First-principles data

r2SCAN+rVV10//rev-vdW-DF2 predicts that the reaction Ni(iPr-amd)2* → Ni(iPr-amd)* + iPr-amd* on Ni/Si-terminated NiSi(111) (iPr-amd: N,N'-diisopropylacetamidinate) (remark: this method puts whole depositions too far uphill) has a reaction energy (each species adsorbed separately) of -2.86 eV.